Computed values

RPBE predicts that Ru replacing Si at the Σ11 (113)[1$\bar{1}$0] STGB in fluorite-structure NiSi$_{2}$ (A = 0.72 nm² per solute) (remark: not checked against measurements) has a solute segregation energy to the energetically preferred site from a substitutional site in bulk NiSi$_{2}$ (negative if bound) of -0.79 eV.